Calculated properties

HfSn$_2$OF$_6$ (space group P$\bar{1}$, no. 2) | r2SCAN+rVV10 | enthalpy of formation -3.03 eV/atom
O (space group I4/mmm) | r2SCAN+D4 | enthalpy of formation -0.07 eV/atom
CsRbS (space group P4/nmm, no. 129) | r2SCAN+rVV10 | enthalpy of formation -1.24 eV/atom
Al$_2$CrI$_2$Cl$_8$ (space group C2/m, no. 12) | r2SCAN+U | enthalpy of formation -1.37 eV/atom
CoPd (space group I41/amd) | r2SCAN meta-GGA | enthalpy of formation 0.06 eV/atom
HfMo4Si3 (space group C2/m) | DFT (PBE) | enthalpy of formation -0.48 eV/atom
TiMoTe$_4$ (space group Pmma, no. 51) | r2SCAN+rVV10 | enthalpy of formation -0.46 eV/atom
TlMnWCl$_6$ (space group P$\bar{6}$, no. 174) | r2SCAN+U | enthalpy of formation -1.23 eV/atom
Li$_4$V$_2$O$_7$ (space group P1, no. 1) | r2SCAN+U | enthalpy of formation -2.44 eV/atom
K$_3$Fe$_5$O$_{10}$ (space group Cm, no. 8) | r2SCAN+U | enthalpy of formation -1.62 eV/atom
EuAl$_2$H$_8$ (space group P$\bar{1}$, no. 2) | r2SCAN meta-GGA | enthalpy of formation -0.26 eV/atom
NaCrTiO$_4$ (space group P2$_1$/m, no. 11) | DFT-LDA | enthalpy of formation -2.66 eV/atom
Rh$_3$IrAl$_4$ (space group I4/mmm, no. 139) | r2SCAN meta-GGA | enthalpy of formation -1.14 eV/atom
FeScTa2O8 (space group P2/m) | r2SCAN+U | enthalpy of formation -3.04 eV/atom
digallium tritelluride (space group Cc, no. 9) | HSEsol | enthalpy of formation -0.40 eV/atom; vs measured: Ga2Te3 (α, F-43m): formation enthalpy = -239 kJ/mol
β-cadmium(II) oxalate | r2SCAN meta-GGA | enthalpy of formation -1.28 eV/atom
ThNi4Hg (space group F-43m) | r2SCAN meta-GGA | enthalpy of formation -0.32 eV/atom
BaPb(CO$_3$)$_2$ (space group R3m, no. 160) | r2SCAN+rVV10 | enthalpy of formation -2.00 eV/atom
Cl$_4$O$_7$ (space group P1, no. 1) | r2SCAN+D4 | enthalpy of formation 0.14 eV/atom
LaC$_6$ (space group P6$_3$/mmc, no. 194) | r2SCAN meta-GGA | enthalpy of formation -0.14 eV/atom
CsKYTaO5 (space group P4/n) | r2SCAN meta-GGA | enthalpy of formation -2.93 eV/atom
LaTh$_2$O$_4$N (space group Cm, no. 8) | r2SCAN meta-GGA | enthalpy of formation -3.46 eV/atom
U2ON (space group Fm-3m), no spin | r2SCAN meta-GGA | enthalpy of formation -0.96 eV/atom
Ba$_2$ZrGeO$_6$ (space group P6$_3$/mmc, no. 194) | r2SCAN meta-GGA | enthalpy of formation -3.04 eV/atom
Nb$_2$B$_5$ (space group C2/m, no. 12) | DFT (PBE) | enthalpy of formation -0.65 eV/atom
LiTaS$_3$ (space group Cm, no. 8) | r2SCAN meta-GGA | enthalpy of formation -1.22 eV/atom
Ti$_6$FeSb$_2$ (space group Fm$\bar{3}$m, no. 225) | DFT (PBE) | enthalpy of formation -0.22 eV/atom
tin hypothiodiphosphate (space group Cc, no. 9) | r2SCAN+rVV10 | enthalpy of formation -0.41 eV/atom
scandium oxide hydroxide (space group Cmc2$_1$, no. 36) | r2SCAN meta-GGA | enthalpy of formation -2.81 eV/atom; vs measured: ScO(OH) (orthorhombic): formation enthalpy = -1093.3 kJ/mol (298 K)
Mn5S8 (space group P-3m1) | r2SCAN meta-GGA | enthalpy of formation -0.85 eV/atom
double perovskite Cs$_2$NaScF$_6$ | r2SCAN meta-GGA | enthalpy of formation -3.59 eV/atom
Cr2F5 (space group C2/c) | r2SCAN meta-GGA | enthalpy of formation -2.93 eV/atom